First-principles data

zinc-blende carborundum, C_{i}, overall spin moment 1 μB when the defect charge is +1, 2 μB when it is 0 | HISS (remark: a lower electronic state was found; the spin is unsure; such values missed their lab check) | free-to-bound emission linewidth at 0 K (hole capture in charge state 0): 0.49 eV